Relaxed structures from a DFT study of these cases:
- a 2-atom W cluster on hydroxylated monoclinic HfO2(-111), with 2.3 terminal OH and 2.3 bridging OH per nm²
- a single W adatom on hydroxylated monoclinic HfO2(-111), with 2.3 terminal OH and 2.3 bridging OH per nm²
- a 3-atom W cluster on hydroxylated monoclinic HfO2(-111), with 2.3 terminal OH and 2.3 bridging OH per nm²
- a 4-atom W cluster on hydroxylated monoclinic HfO2(-111), with 2.3 terminal OH and 2.3 bridging OH per nm²
- a 5-atom W cluster on hydroxylated monoclinic HfO2(-111), with 2.3 terminal OH and 2.3 bridging OH per nm²
- a 6-atom W cluster on hydroxylated monoclinic HfO2(-111), with 2.3 terminal OH and 2.3 bridging OH per nm²

They can include metastable forms and reference structures, such as a clean host or a free molecule. Learned potentials proposed many of the starting structures, and made any amorphous part.

A slab (H12Hf36O78W4, net moment 2 μB), relaxed in rev-vdW-DF2 with the first 45 atoms held:
130
Lattice="11.8704 0 0 -4.9449 11.0328 0 0 0 29.8" pbc="T T F"
H 5.752 0.768 2.002
H 0.146 4.445 2.002
H 6.412 8.123 2.002
O 6.536 0.736 2.554
O 0.931 4.414 2.554
O 7.197 8.091 2.554
H 7.313 2.318 2.788
H 1.708 5.995 2.788
H -3.897 9.673 2.788
O 7.826 3.063 3.194
O 2.221 6.74 3.194
O -3.384 10.418 3.194
O 10.59 0.437 3.717
O 4.985 4.115 3.717
O -0.62 7.792 3.717
O 4.18 0.523 3.891
O -1.425 4.201 3.891
O 4.84 7.878 3.891
O 1.743 1.993 4.308
Hf 9.5 2.306 4.263
O 8.008 5.67 4.308
Hf 3.895 5.984 4.263
O 2.403 9.348 4.308
Hf -1.71 9.662 4.263
Hf 6.26 0.164 4.484
O 8.253 0.694 4.527
Hf 3.756 2.563 4.467
Hf 0.655 3.842 4.484
O 2.648 4.372 4.527
Hf -1.849 6.241 4.467
Hf 6.92 7.519 4.484
O -2.957 8.05 4.527
Hf 4.416 9.918 4.467
Hf 0.508 0.409 4.787
Hf 6.773 4.087 4.787
Hf 1.168 7.764 4.787
O 5.818 2.115 5.187
O 0.212 5.793 5.187
O 6.478 9.47 5.187
O -0.556 2.245 5.378
O 5.71 5.923 5.378
O 0.105 9.6 5.378
O 8.502 3.201 5.728
O 2.897 6.879 5.728
O -2.708 10.556 5.728
O 3.692 2.773 6.449
O -1.9 6.46 6.45
O 4.357 10.114 6.45
O 6.616 0.152 6.799
O 1.02 3.834 6.807
O 7.272 7.508 6.824
O 0.207 0.294 6.96
O 6.468 3.978 6.957
O 0.858 7.646 6.959
Hf 5.492 1.98 7.304
Hf -0.113 5.655 7.312
Hf 6.142 9.331 7.325
O 4.215 0.409 7.625
Hf -0.262 2.282 7.568
O -1.382 4.087 7.612
Hf 5.99 5.951 7.621
Hf 0.389 9.637 7.559
O 9.638 1.675 7.705
O 4.003 5.352 7.696
O 4.88 7.759 7.66
O -1.589 9.023 7.704
Hf 8.506 3.489 7.758
Hf 2.899 7.166 7.773
Hf -2.704 10.837 7.768
Hf 8.366 0.119 8.017
Hf 2.753 3.793 8.032
Hf -2.857 7.46 8.023
O 1.77 1.787 8.384
O 8.064 5.473 8.36
O 2.406 9.156 8.371
O 7.228 1.96 8.526
O 1.615 5.628 8.578
O -3.985 9.3 8.572
O 4.549 2.985 8.883
O -1.07 6.625 8.909
O 5.212 10.324 8.908
O -0.26 2.598 9.614
O 0.342 9.888 9.616
O 5.969 6.083 9.659
O 8.814 3.509 9.942
O 3.187 7.222 9.946
O -2.392 10.868 9.956
O 8.024 0.019 10.089
O 2.422 3.659 10.147
O -3.203 7.332 10.148
Hf 1.493 1.684 10.534
Hf 7.737 5.319 10.507
Hf 2.074 9.035 10.514
O 5.606 1.346 10.803
Hf 7.599 1.915 10.869
Hf 4.503 3.149 10.86
Hf 2.02 5.656 10.878
Hf -1.135 6.874 10.876
Hf -3.63 9.291 10.851
Hf 5.166 10.63 10.901
O 0.254 0.12 10.988
O 0.046 5.087 10.982
O 0.853 7.467 11.025
O 6.25 8.763 10.97
Hf -1.253 3.472 11.107
O 6.527 3.733 11.132
Hf -0.614 10.798 11.123
Hf 4.91 7.121 11.22
O 9.672 1.603 11.494
O -1.595 8.906 11.505
O 4.036 5.072 11.553
O -2.325 5.293 11.617
O 3.795 9.231 11.644
O 3.26 1.628 11.651
O 0.429 2.652 12.183
O 6.91 6.334 12.195
O 1.071 10.046 12.185
H 1.588 10.846 12.547
H 0.985 3.287 12.681
O 7.321 1.233 12.791
H 6.62 5.701 12.89
O 1.927 5.238 13.021
O -3.88 9.018 12.951
H 8.1 1.18 13.371
H 1.163 5.566 13.525
W 3.695 6.352 13.489
W 6.11 8.114 13.495
H -3.089 8.958 13.511
W 3.675 8.734 13.718
W 4.92 7.548 15.393

A slab (H12Hf36O78W5), relaxed in r2SCAN+rVV10 with the first 45 atoms held:
131
Lattice="11.8704 0 0 -4.9449 11.0328 0 0 0 29.8" pbc="T T F"
H 5.752 0.768 2.002
H 0.146 4.445 2.002
H 6.412 8.123 2.002
O 6.536 0.736 2.554
O 0.931 4.414 2.554
O 7.197 8.091 2.554
H 7.313 2.318 2.788
H 1.708 5.995 2.788
H -3.897 9.673 2.788
O 7.826 3.063 3.194
O 2.221 6.74 3.194
O -3.384 10.418 3.194
O 10.59 0.437 3.717
O 4.985 4.115 3.717
O -0.62 7.792 3.717
O 4.18 0.523 3.891
O -1.425 4.201 3.891
O 4.84 7.878 3.891
O 1.743 1.993 4.308
Hf 9.5 2.306 4.263
O 8.008 5.67 4.308
Hf 3.895 5.984 4.263
O 2.403 9.348 4.308
Hf -1.71 9.662 4.263
Hf 6.26 0.164 4.484
O 8.253 0.694 4.527
Hf 3.756 2.563 4.467
Hf 0.655 3.842 4.484
O 2.648 4.372 4.527
Hf -1.849 6.241 4.467
Hf 6.92 7.519 4.484
O -2.957 8.05 4.527
Hf 4.416 9.918 4.467
Hf 0.508 0.409 4.787
Hf 6.773 4.087 4.787
Hf 1.168 7.764 4.787
O 5.818 2.115 5.187
O 0.212 5.793 5.187
O 6.478 9.47 5.187
O -0.556 2.245 5.378
O 5.71 5.923 5.378
O 0.105 9.6 5.378
O 8.502 3.201 5.728
O 2.897 6.879 5.728
O -2.708 10.556 5.728
O 3.712 2.771 6.431
O -1.897 6.459 6.429
O 4.352 10.144 6.437
O 6.63 0.158 6.812
O 1.009 3.833 6.792
O 7.275 7.516 6.796
O 0.863 7.659 6.94
O 0.204 0.309 6.952
O 6.472 3.966 6.952
Hf 5.508 1.968 7.287
Hf -0.11 5.661 7.291
Hf 6.114 9.357 7.337
Hf 5.998 5.966 7.548
Hf 0.4 9.648 7.548
O 4.224 0.413 7.576
Hf -0.278 2.288 7.581
O -1.387 4.098 7.581
O 4.873 7.751 7.555
O 9.627 1.688 7.736
Hf 8.52 3.504 7.744
O 4.026 5.345 7.694
Hf 2.912 7.18 7.747
O -1.579 9.043 7.689
Hf -2.693 10.86 7.736
Hf 2.761 3.796 7.965
Hf -2.85 7.48 7.961
Hf 8.413 0.075 8.062
O 1.773 1.807 8.335
O 8.043 5.491 8.321
O 2.405 9.148 8.364
O 1.628 5.638 8.511
O -3.965 9.321 8.52
O 7.237 1.952 8.562
O -1.071 6.665 8.844
O 4.523 2.917 8.858
O 5.149 10.257 8.881
O -0.25 2.635 9.614
O 5.999 6.258 9.573
O 0.385 9.965 9.6
O 8.831 3.601 9.906
O 3.239 7.21 9.877
O -2.358 10.898 9.89
O 2.436 3.688 10.067
O -3.187 7.361 10.072
O 3.064 10.991 10.196
Hf 1.497 1.71 10.446
Hf 7.742 5.391 10.46
Hf 2.134 9.031 10.507
Hf 7.586 1.998 10.716
Hf -3.636 9.319 10.704
O 0.284 0.144 10.847
Hf 4.483 3.233 10.801
O 6.467 3.822 10.805
O 0.005 5.111 10.791
Hf 2.001 5.638 10.758
Hf -1.116 6.917 10.798
O 6.255 8.722 10.796
O 0.89 7.459 10.932
O 5.644 1.429 11.002
Hf -1.28 3.564 11.112
Hf 5.007 7.13 11.099
Hf 5.188 10.598 11.091
Hf -0.602 10.839 11.075
O 9.645 1.689 11.316
O 4.053 5.237 11.414
O -1.602 8.946 11.414
O 3.256 1.672 11.554
O -2.346 5.402 11.57
O 3.697 8.677 11.831
O 6.698 6.302 12.118
O 1.017 9.966 12.144
O 0.535 2.771 12.166
H 1.064 3.626 12.45
O 1.719 4.956 12.697
H 7.183 6.94 12.664
O 7.697 2.34 12.806
H 1.584 10.431 12.789
O -3.835 9.011 12.855
H 2.523 4.901 13.222
H -2.961 8.949 13.26
H 6.977 2.562 13.398
W 9.325 1.179 13.474
W 4.289 9.817 13.515
W 6.597 10.31 13.702
W -0.154 1.718 13.985
W 10.375 0.547 15.561

A slab (H12Hf36O78W5, net moment 2 μB), relaxed in r2SCAN+rVV10 with the first 45 atoms held:
131
Lattice="11.8704 0 0 -4.9449 11.0328 0 0 0 29.8" pbc="T T F"
H 5.752 0.768 2.002
H 0.146 4.445 2.002
H 6.412 8.123 2.002
O 6.536 0.736 2.554
O 0.931 4.414 2.554
O 7.197 8.091 2.554
H 7.313 2.318 2.788
H 1.708 5.995 2.788
H -3.897 9.673 2.788
O 7.826 3.063 3.194
O 2.221 6.74 3.194
O -3.384 10.418 3.194
O 10.59 0.437 3.717
O 4.985 4.115 3.717
O -0.62 7.792 3.717
O 4.18 0.523 3.891
O -1.425 4.201 3.891
O 4.84 7.878 3.891
O 1.743 1.993 4.308
Hf 9.5 2.306 4.263
O 8.008 5.67 4.308
Hf 3.895 5.984 4.263
O 2.403 9.348 4.308
Hf -1.71 9.662 4.263
Hf 6.26 0.164 4.484
O 8.253 0.694 4.527
Hf 3.756 2.563 4.467
Hf 0.655 3.842 4.484
O 2.648 4.372 4.527
Hf -1.849 6.241 4.467
Hf 6.92 7.519 4.484
O -2.957 8.05 4.527
Hf 4.416 9.918 4.467
Hf 0.508 0.409 4.787
Hf 6.773 4.087 4.787
Hf 1.168 7.764 4.787
O 5.818 2.115 5.187
O 0.212 5.793 5.187
O 6.478 9.47 5.187
O -0.556 2.245 5.378
O 5.71 5.923 5.378
O 0.105 9.6 5.378
O 8.502 3.201 5.728
O 2.897 6.879 5.728
O -2.708 10.556 5.728
O 3.718 2.764 6.433
O -1.907 6.469 6.432
O 4.354 10.134 6.436
O 6.628 0.151 6.81
O 1.003 3.839 6.776
O 7.273 7.529 6.808
O 0.193 0.299 6.944
O 0.865 7.656 6.943
O 6.473 3.959 6.954
Hf 5.504 1.957 7.301
Hf -0.127 5.669 7.285
Hf 6.14 9.353 7.334
Hf -0.274 2.28 7.535
Hf 6.001 5.962 7.537
O 4.233 0.408 7.609
O -1.399 4.098 7.593
O 4.882 7.751 7.594
Hf 0.385 9.639 7.572
O 9.617 1.683 7.711
Hf 8.505 3.494 7.738
O 4.025 5.343 7.665
Hf 2.914 7.168 7.745
O -1.589 9.046 7.673
Hf -2.702 10.85 7.753
Hf 2.763 3.793 7.949
Hf 8.394 0.081 8.04
Hf -2.868 7.51 8.012
O 1.783 1.812 8.291
O 8.038 5.495 8.317
O 2.418 9.144 8.36
O 1.63 5.626 8.505
O 7.225 1.916 8.588
O -3.963 9.349 8.558
O -1.076 6.688 8.836
O 4.551 2.946 8.874
O 5.145 10.275 8.861
O -0.232 2.621 9.545
O 5.956 6.144 9.576
O 0.353 9.84 9.629
O 8.769 3.565 9.867
O 3.218 7.18 9.899
O -2.347 10.983 9.905
O 2.449 3.662 10.052
O -3.216 7.359 10.108
O 3.09 10.959 10.216
Hf 1.534 1.768 10.43
Hf 7.745 5.385 10.455
Hf 2.072 8.99 10.475
O 0.105 0.23 10.696
O 0 5.092 10.708
O 6.276 8.666 10.747
Hf 7.572 1.946 10.788
Hf 4.534 3.246 10.829
Hf 1.978 5.605 10.764
Hf -1.134 6.9 10.788
Hf -1.307 3.567 10.943
Hf -3.615 9.401 10.943
O 5.589 1.389 11.005
O 6.515 3.762 10.975
O 0.901 7.41 11.011
Hf 5.129 10.406 10.974
Hf 5.023 7.062 11.092
Hf -0.668 10.786 11.184
O 9.581 1.78 11.447
O 4.033 5.219 11.45
O -1.563 8.846 11.357
O -2.347 5.359 11.55
O 3.804 8.752 11.721
O 3.242 1.852 11.781
O 0.316 2.804 12.095
O 6.68 6.229 12.095
O 1.075 9.921 12.137
H 0.884 3.579 12.497
H 7.236 6.888 12.573
O 1.651 4.867 12.678
H 1.644 10.414 12.745
W 0.11 0.712 12.759
O 7.672 1.677 12.95
O 8.021 8.318 12.898
W 2.399 0.587 13.211
H 2.433 4.772 13.229
H -2.987 8.387 13.337
W 9.464 0.551 13.385
H 6.886 1.588 13.497
W 4.262 9.329 13.698
W 6.614 9.624 13.792

A slab (H12Hf36O78W5, net moment 2 μB), relaxed in r2SCAN+rVV10 with the first 45 atoms held:
131
Lattice="11.8704 0 0 -4.9449 11.0328 0 0 0 29.8" pbc="T T F"
H 5.752 0.768 2.002
H 0.146 4.445 2.002
H 6.412 8.123 2.002
O 6.536 0.736 2.554
O 0.931 4.414 2.554
O 7.197 8.091 2.554
H 7.313 2.318 2.788
H 1.708 5.995 2.788
H -3.897 9.673 2.788
O 7.826 3.063 3.194
O 2.221 6.74 3.194
O -3.384 10.418 3.194
O 10.59 0.437 3.717
O 4.985 4.115 3.717
O -0.62 7.792 3.717
O 4.18 0.523 3.891
O -1.425 4.201 3.891
O 4.84 7.878 3.891
O 1.743 1.993 4.308
Hf 9.5 2.306 4.263
O 8.008 5.67 4.308
Hf 3.895 5.984 4.263
O 2.403 9.348 4.308
Hf -1.71 9.662 4.263
Hf 6.26 0.164 4.484
O 8.253 0.694 4.527
Hf 3.756 2.563 4.467
Hf 0.655 3.842 4.484
O 2.648 4.372 4.527
Hf -1.849 6.241 4.467
Hf 6.92 7.519 4.484
O -2.957 8.05 4.527
Hf 4.416 9.918 4.467
Hf 0.508 0.409 4.787
Hf 6.773 4.087 4.787
Hf 1.168 7.764 4.787
O 5.818 2.115 5.187
O 0.212 5.793 5.187
O 6.478 9.47 5.187
O -0.556 2.245 5.378
O 5.71 5.923 5.378
O 0.105 9.6 5.378
O 8.502 3.201 5.728
O 2.897 6.879 5.728
O -2.708 10.556 5.728
O 3.704 2.782 6.423
O -1.894 6.479 6.432
O 4.373 10.16 6.434
O 6.623 0.158 6.814
O 1.02 3.838 6.785
O 7.285 7.509 6.781
O 0.191 0.297 6.947
O 6.478 3.984 6.947
O 0.867 7.667 6.958
Hf 5.478 1.979 7.3
Hf -0.099 5.662 7.28
Hf 6.16 9.334 7.29
Hf -0.276 2.296 7.512
O -1.393 4.091 7.523
Hf 6 5.973 7.545
O 4.877 7.771 7.545
O 4.215 0.395 7.556
Hf 0.388 9.657 7.629
O 9.632 1.683 7.728
Hf 8.514 3.511 7.742
O 4.041 5.363 7.723
Hf 2.904 7.179 7.748
O -1.569 9.013 7.73
Hf -2.686 10.827 7.763
Hf 8.359 0.117 7.988
Hf 2.776 3.806 7.989
Hf -2.855 7.475 7.997
O 1.748 1.796 8.318
O 8.039 5.491 8.341
O 2.455 9.162 8.345
O 1.622 5.655 8.516
O -3.989 9.292 8.52
O 7.236 1.965 8.551
O 4.511 2.886 8.831
O -1.092 6.555 8.864
O 5.167 10.27 8.873
O -0.248 2.702 9.552
O 6.036 6.396 9.569
O 0.435 10.003 9.658
O 8.904 3.567 9.894
O 3.273 7.202 9.918
O -2.377 10.841 9.884
O 8.036 0.049 10.121
O 2.463 3.78 10.061
O -3.171 7.374 10.112
Hf 1.416 1.653 10.379
Hf 7.78 5.425 10.468
Hf 2.139 9.051 10.463
O 6.532 3.856 10.632
Hf 7.668 2.024 10.745
O 0.197 0.135 10.808
Hf 4.539 3.336 10.836
Hf -1.072 6.871 10.798
O 0.924 7.446 10.82
Hf 5.149 10.594 10.814
Hf 2.056 5.664 10.85
Hf -3.517 9.363 10.858
O 6.34 8.835 11.008
Hf -1.231 3.503 11.075
O 0.108 5.089 11.119
Hf 5.062 7.258 11.061
O 3.275 1.695 11.219
O 5.719 1.504 11.316
O -1.46 8.795 11.332
O 9.661 1.602 11.422
Hf -0.669 10.774 11.391
O 4.16 5.343 11.515
O -2.325 5.339 11.576
O 3.935 9.054 11.552
O 0.418 2.592 12.088
O 6.706 6.353 12.116
O 1.203 9.85 12.159
H 7.203 7.009 12.629
H 0.929 3.164 12.708
O 7.527 2.462 12.844
H 1.711 10.379 12.782
O 2.318 5.915 12.958
O -3.618 8.858 12.985
W 3.007 1.99 13.167
H -2.901 8.251 13.216
W 5.457 2.159 13.391
W 3.805 4.263 13.382
H 8.259 2.332 13.452
H 1.563 6.013 13.545
W -2.592 10.654 13.73
W 4.488 0.07 14.346

A slab (H12Hf36O78W5), relaxed in r2SCAN+rVV10 with the first 45 atoms held:
131
Lattice="11.8704 0 0 -4.9449 11.0328 0 0 0 29.8" pbc="T T F"
H 5.752 0.768 2.002
H 0.146 4.445 2.002
H 6.412 8.123 2.002
O 6.536 0.736 2.554
O 0.931 4.414 2.554
O 7.197 8.091 2.554
H 7.313 2.318 2.788
H 1.708 5.995 2.788
H -3.897 9.673 2.788
O 7.826 3.063 3.194
O 2.221 6.74 3.194
O -3.384 10.418 3.194
O 10.59 0.437 3.717
O 4.985 4.115 3.717
O -0.62 7.792 3.717
O 4.18 0.523 3.891
O -1.425 4.201 3.891
O 4.84 7.878 3.891
O 1.743 1.993 4.308
Hf 9.5 2.306 4.263
O 8.008 5.67 4.308
Hf 3.895 5.984 4.263
O 2.403 9.348 4.308
Hf -1.71 9.662 4.263
Hf 6.26 0.164 4.484
O 8.253 0.694 4.527
Hf 3.756 2.563 4.467
Hf 0.655 3.842 4.484
O 2.648 4.372 4.527
Hf -1.849 6.241 4.467
Hf 6.92 7.519 4.484
O -2.957 8.05 4.527
Hf 4.416 9.918 4.467
Hf 0.508 0.409 4.787
Hf 6.773 4.087 4.787
Hf 1.168 7.764 4.787
O 5.818 2.115 5.187
O 0.212 5.793 5.187
O 6.478 9.47 5.187
O -0.556 2.245 5.378
O 5.71 5.923 5.378
O 0.105 9.6 5.378
O 8.502 3.201 5.728
O 2.897 6.879 5.728
O -2.708 10.556 5.728
O 3.708 2.782 6.429
O -1.913 6.467 6.436
O 4.372 10.125 6.431
O 6.614 0.156 6.793
O 1.01 3.839 6.796
O 7.29 7.514 6.812
O 6.468 3.981 6.939
O 0.207 0.289 6.952
O 0.864 7.664 6.952
Hf 5.495 1.984 7.291
Hf -0.15 5.679 7.336
Hf 6.169 9.323 7.287
Hf -0.267 2.289 7.549
Hf 6.004 5.971 7.547
O 4.218 0.421 7.581
O -1.392 4.073 7.553
O 4.885 7.769 7.578
Hf 0.382 9.643 7.583
O 9.63 1.667 7.695
Hf 8.518 3.503 7.746
O 4.027 5.365 7.688
Hf 2.911 7.182 7.736
O -1.583 9.043 7.736
Hf -2.69 10.86 7.744
Hf 8.367 0.116 7.965
Hf 2.754 3.803 7.962
Hf -2.797 7.431 8.06
O 1.777 1.814 8.321
O 2.433 9.162 8.336
O 8.009 5.471 8.362
O 7.233 1.96 8.514
O 1.641 5.644 8.518
O -3.972 9.308 8.559
O 4.536 2.99 8.844
O -1.119 6.573 8.881
O 5.185 10.273 8.857
O -0.267 2.582 9.574
O 5.99 6.288 9.599
O 0.41 9.99 9.615
O 8.845 3.534 9.876
O 3.244 7.22 9.893
O -2.38 10.959 9.906
O 8.042 0.01 10.065
O 2.419 3.685 10.073
O -3.203 7.315 10.193
Hf 2.153 9.066 10.45
Hf 1.477 1.714 10.459
Hf 7.739 5.354 10.503
Hf 7.606 1.961 10.748
Hf 1.969 5.642 10.707
Hf -3.624 9.356 10.713
O 0.199 0.145 10.803
O 5.611 1.435 10.79
Hf 4.49 3.24 10.799
O -0.005 5.044 10.798
Hf 5.142 10.588 10.799
O 6.499 3.78 10.939
O 0.941 7.498 10.854
O 6.304 8.784 10.997
Hf -1.257 3.457 11.1
Hf -1.085 6.924 11.088
Hf 5.003 7.162 11.074
Hf -0.619 10.92 11.12
O -1.569 9.044 11.311
O 9.652 1.562 11.414
O 4.009 5.266 11.412
O 3.258 1.726 11.571
O 3.917 9.029 11.554
O 9.309 5.012 11.821
O 0.43 2.621 12.118
O 6.624 6.29 12.142
O 1.203 10.132 12.162
H 1.742 11.01 12.449
O 7.319 1.244 12.689
H 0.913 3.243 12.681
H 7.196 6.757 12.781
O -3.522 9.687 12.804
O 1.785 5.359 12.857
H 8.126 1.173 13.208
H 2.661 5.282 13.257
H -4.249 9.894 13.393
W -1.963 6.147 13.511
W -1.884 8.539 13.472
W 0.344 6.654 13.705
W 0.506 9.105 13.964
W -0.807 7.912 15.556

A slab (H12Hf36O78W5), relaxed in r2SCAN+rVV10 with the first 45 atoms held:
131
Lattice="11.8704 0 0 -4.9449 11.0328 0 0 0 29.8" pbc="T T F"
H 5.752 0.768 2.002
H 0.146 4.445 2.002
H 6.412 8.123 2.002
O 6.536 0.736 2.554
O 0.931 4.414 2.554
O 7.197 8.091 2.554
H 7.313 2.318 2.788
H 1.708 5.995 2.788
H -3.897 9.673 2.788
O 7.826 3.063 3.194
O 2.221 6.74 3.194
O -3.384 10.418 3.194
O 10.59 0.437 3.717
O 4.985 4.115 3.717
O -0.62 7.792 3.717
O 4.18 0.523 3.891
O -1.425 4.201 3.891
O 4.84 7.878 3.891
O 1.743 1.993 4.308
Hf 9.5 2.306 4.263
O 8.008 5.67 4.308
Hf 3.895 5.984 4.263
O 2.403 9.348 4.308
Hf -1.71 9.662 4.263
Hf 6.26 0.164 4.484
O 8.253 0.694 4.527
Hf 3.756 2.563 4.467
Hf 0.655 3.842 4.484
O 2.648 4.372 4.527
Hf -1.849 6.241 4.467
Hf 6.92 7.519 4.484
O -2.957 8.05 4.527
Hf 4.416 9.918 4.467
Hf 0.508 0.409 4.787
Hf 6.773 4.087 4.787
Hf 1.168 7.764 4.787
O 5.818 2.115 5.187
O 0.212 5.793 5.187
O 6.478 9.47 5.187
O -0.556 2.245 5.378
O 5.71 5.923 5.378
O 0.105 9.6 5.378
O 8.502 3.201 5.728
O 2.897 6.879 5.728
O -2.708 10.556 5.728
O 3.698 2.776 6.436
O -1.906 6.448 6.434
O 4.374 10.128 6.426
O 6.612 0.172 6.791
O 1.01 3.825 6.797
O 7.284 7.505 6.801
O 0.209 0.302 6.943
O 6.464 3.971 6.938
O 0.863 7.652 6.955
Hf 5.481 1.98 7.289
Hf -0.119 5.666 7.303
Hf 6.168 9.328 7.293
Hf 5.995 5.958 7.543
O 4.213 0.418 7.58
Hf -0.27 2.279 7.553
O -1.384 4.081 7.593
O 4.885 7.767 7.592
Hf 0.382 9.649 7.601
O 9.618 1.686 7.679
Hf 8.515 3.507 7.739
O 4.015 5.348 7.674
Hf 2.908 7.169 7.739
O -1.578 9.033 7.716
Hf -2.686 10.854 7.765
Hf 8.368 0.117 7.952
Hf 2.749 3.79 7.991
Hf -2.828 7.458 8.013
O 8.021 5.465 8.345
O 2.453 9.162 8.305
O 1.761 1.801 8.367
O 7.213 1.963 8.541
O 1.628 5.624 8.53
O -3.96 9.317 8.515
O 5.211 10.354 8.828
O 4.533 2.967 8.869
O -1.078 6.594 8.864
O -0.285 2.554 9.601
O 5.956 6.205 9.572
O 0.404 9.985 9.6
O 8.813 3.5 9.884
O 3.236 7.19 9.888
O 8.063 0.016 10.047
O -2.378 10.943 9.971
O 2.406 3.687 10.099
O -3.2 7.309 10.09
Hf 2.124 9.057 10.421
Hf 1.488 1.677 10.519
Hf 7.729 5.374 10.492
Hf 7.582 1.954 10.701
O 6.243 8.756 10.697
Hf 4.488 3.255 10.823
Hf 2.007 5.647 10.764
O 0.905 7.445 10.824
Hf -3.647 9.318 10.777
Hf 5.138 10.56 10.787
O 0.042 5.037 10.936
Hf -1.126 6.824 10.89
O 0.202 0.111 10.977
O 5.618 1.462 10.967
O 6.513 3.794 10.965
Hf 5.014 7.169 11.04
Hf -1.283 3.447 11.068
O -1.504 8.873 11.198
Hf -0.622 10.891 11.283
O 9.57 1.583 11.476
O 4.005 5.253 11.46
O 3.937 9.013 11.539
O 3.246 1.782 11.605
O 9.497 5.242 11.551
O 1.336 10.123 11.96
O 6.68 6.396 12.084
O 0.369 2.619 12.16
H 7.237 7.131 12.472
O -3.746 8.556 12.626
H 0.865 3.241 12.706
O 1.776 5.71 12.94
O 7.418 1.761 12.963
H 6.672 1.264 13.349
W -1.916 8.716 13.275
H 8.231 1.432 13.368
H 2.614 5.562 13.393
W 0.351 7.146 13.702
W 0.86 9.486 13.713
W -1.027 10.602 14.432
H -2.586 7.912 14.902
W -0.846 8.17 15.42

A slab (H12Hf36O78W5, net moment 2 μB), relaxed in PBEsol with the first 45 atoms held:
131
Lattice="11.8704 0 0 -4.9449 11.0328 0 0 0 29.8" pbc="T T F"
H 5.752 0.768 2.002
H 0.146 4.445 2.002
H 6.412 8.123 2.002
O 6.536 0.736 2.554
O 0.931 4.414 2.554
O 7.197 8.091 2.554
H 7.313 2.318 2.788
H 1.708 5.995 2.788
H -3.897 9.673 2.788
O 7.826 3.063 3.194
O 2.221 6.74 3.194
O -3.384 10.418 3.194
O 10.59 0.437 3.717
O 4.985 4.115 3.717
O -0.62 7.792 3.717
O 4.18 0.523 3.891
O -1.425 4.201 3.891
O 4.84 7.878 3.891
O 1.743 1.993 4.308
Hf 9.5 2.306 4.263
O 8.008 5.67 4.308
Hf 3.895 5.984 4.263
O 2.403 9.348 4.308
Hf -1.71 9.662 4.263
Hf 6.26 0.164 4.484
O 8.253 0.694 4.527
Hf 3.756 2.563 4.467
Hf 0.655 3.842 4.484
O 2.648 4.372 4.527
Hf -1.849 6.241 4.467
Hf 6.92 7.519 4.484
O -2.957 8.05 4.527
Hf 4.416 9.918 4.467
Hf 0.508 0.409 4.787
Hf 6.773 4.087 4.787
Hf 1.168 7.764 4.787
O 5.818 2.115 5.187
O 0.212 5.793 5.187
O 6.478 9.47 5.187
O -0.556 2.245 5.378
O 5.71 5.923 5.378
O 0.105 9.6 5.378
O 8.502 3.201 5.728
O 2.897 6.879 5.728
O -2.708 10.556 5.728
O 3.722 2.767 6.432
O -1.901 6.482 6.432
O 4.355 10.143 6.435
O 6.63 0.155 6.811
O 1.007 3.855 6.777
O 7.272 7.528 6.814
O 0.193 0.301 6.942
O 0.873 7.656 6.946
O 6.474 3.96 6.953
Hf 5.513 1.952 7.298
Hf -0.136 5.667 7.274
Hf 6.14 9.35 7.323
Hf -0.271 2.291 7.53
Hf 6.002 5.962 7.542
O 4.229 0.411 7.597
O -1.407 4.101 7.557
O 4.879 7.747 7.576
Hf 0.386 9.649 7.568
O 9.624 1.684 7.721
Hf 8.499 3.49 7.747
O 4.017 5.346 7.669
Hf 2.917 7.176 7.739
O -1.585 9.05 7.688
Hf -2.71 10.858 7.76
Hf 2.768 3.783 7.946
Hf -2.867 7.517 8.019
Hf 8.398 0.095 8.05
O 1.765 1.825 8.288
O 8.036 5.499 8.321
O 2.412 9.156 8.361
O 1.624 5.623 8.53
O 7.223 1.916 8.593
O -3.965 9.351 8.553
O -1.075 6.667 8.84
O 4.547 2.937 8.871
O 5.134 10.243 8.856
O -0.249 2.675 9.532
O 5.943 6.116 9.585
O 0.347 9.858 9.628
O 8.776 3.56 9.867
O 3.231 7.182 9.876
O -2.354 10.993 9.899
O 2.458 3.668 10.056
O -3.205 7.372 10.107
O 3.133 10.994 10.229
Hf 1.495 1.804 10.443
Hf 7.754 5.378 10.451
Hf 2.07 9.006 10.463
O 0.066 0.234 10.642
Hf 1.995 5.637 10.682
O 6.288 8.619 10.717
Hf 7.574 1.965 10.84
Hf 4.531 3.228 10.825
O 0.03 5.139 10.816
Hf -1.138 6.913 10.788
Hf -3.612 9.424 10.94
O 5.57 1.403 11.023
Hf -1.285 3.586 10.993
O 6.506 3.768 10.988
O 0.919 7.426 10.996
Hf 5.142 10.31 10.963
Hf 5.035 7.037 11.119
Hf -0.677 10.787 11.182
O -1.562 8.857 11.373
O 3.989 5.22 11.482
O -2.343 5.385 11.542
O 9.482 2.001 11.693
O 3.786 8.713 11.704
O 3.218 1.861 11.822
O 0.306 2.761 12.056
O 6.706 6.233 12.095
O 1.085 9.931 12.116
H 1.123 3.931 12.603
H 7.262 6.933 12.56
W 0.056 0.756 12.676
O 1.692 4.798 12.726
H 1.711 10.353 12.745
O 7.993 8.341 12.893
O 7.561 1.553 12.986
W 2.337 0.567 13.142
H 2.55 4.558 13.121
W 9.423 0.539 13.346
H -3.009 8.439 13.342
H 6.744 1.315 13.456
W 4.265 9.291 13.663
W 6.577 9.663 13.741
